Calculated properties

formula	symmetry	case	method	result
Nb2Fe3Al	P63/mmc	(10-10) surface	r²SCAN	WF 4.27 eV
titanium manganese carbide TiMn2C	#139	-	r²SCAN	ΔH_f -0.39 eV atom⁻¹
Ge2N	#1	-	r²SCAN	cell volume per atom 16.7 Å3/atom
zirconium manganese beryllium boride ZrMnBe2B2	#164	-	r²SCAN	cell volume per atom 9.8 Å3/atom